Calculated properties

the aqueous cleavage of the Si-Si bond of Si(SiH3)2(OH)-SiH3 (a cluster model of silicon) by H2F3⁻, 3 further explicit waters, etchant at 1 mol/L, associative path by r2SCAN-D4/SMD//B3LYP-D4 (remark: this method missed its lab check) => Gibbs energy change ΔG for forming the prereaction complex from the separated reactants at 25 °C 9.7 kJ mol⁻¹, ΔG‡(TS1) relative to separated reactants (Si–F formation + 2 H transfers, 25 °C) 49.1 kJ mol⁻¹, relative Gibbs energy of intermediate 1 (adduct, 25 °C, separated reactants = 0) 44.4 kJ mol⁻¹, ΔG‡ measured from the separated reactants at 25 °C (TS2: Si–Si scission and H transfer) 75.9 kJ mol⁻¹, G_rel of intermediate 2 after bond scission and attachment of a new group to the center (25 °C, reference: separated reactants) 60.9 kJ mol⁻¹, relative Gibbs energy of the post-reaction complex (25 °C, separated reactants as zero) -70.3 kJ mol⁻¹
HF2⁻-mediated Si–O bond scission in the SiO2 model cluster Si(OSiH3)2(OCH3)-OSiH3 in water, 3 additional explicit water molecules, 1 M etchant, associative mechanism by PBE0-D3(BJ)/SMD//B3LYP-D4 (remark: this method missed its lab check) => Gibbs energy change ΔG for forming the prereaction complex from the separated reactants at 25 °C 29.0 kJ mol⁻¹, Gibbs energy of activation Δ‡G for TS1 measured from the isolated reactants (formation of the Si-F bond, 25 °C) 63.4 kJ mol⁻¹, ΔG(INT) vs. separated reactants (adduct, 25 °C) 38.4 kJ mol⁻¹, free energy of the second transition state (Si–O bond breaking and hydrogen transfer) with respect to the isolated reactants at 25 °C 69.9 kJ mol⁻¹, relative Gibbs energy of the post-reaction complex (25 °C, separated reactants as zero) 24.5 kJ mol⁻¹
HF-mediated Si–N bond scission in the SiCN model cluster Si(OH)3-N(CH3)2 in water, 3 additional explicit water molecules, 1 M etchant, associative mechanism by PBE0-D3(BJ)/SMD//B3LYP-D4 (remark: this method missed its lab check) => Gibbs energy change ΔG for forming the prereaction complex from the separated reactants at 25 °C -20.2 kJ mol⁻¹, Gibbs energy of activation Δ‡G for TS1 measured from the isolated reactants (formation of the Si-F bond, 25 °C) -0.2 kJ mol⁻¹, ΔG(INT) vs. separated reactants (adduct, 25 °C) -47.1 kJ mol⁻¹, free energy of the second transition state (Si–N bond breaking and hydrogen transfer) with respect to the isolated reactants at 25 °C -31.1 kJ mol⁻¹, relative Gibbs energy of the post-reaction complex (25 °C, separated reactants as zero) -77.7 kJ mol⁻¹
cleavage of the Si–H bond in the Si(SiH3)(SnH3)(OH)–H cluster model of SiGeSn by HF2⁻ in aqueous solution, 3 more waters included explicitly, 1 mol dm⁻³ etchant, proceeds directly with no adduct by PBE0-D3(BJ)/SMD//B3LYP-D4 (remark: this method missed its lab check) => Gibbs energy change ΔG for forming the prereaction complex from the separated reactants at 25 °C 17.5 kJ mol⁻¹, ΔG(separated reactants → TS) at 25 °C for Si–H rupture accompanied by Si–F formation and 3 H transfers 115.8 kJ mol⁻¹, relative Gibbs energy of the post-reaction complex (25 °C, separated reactants as zero) -51.5 kJ mol⁻¹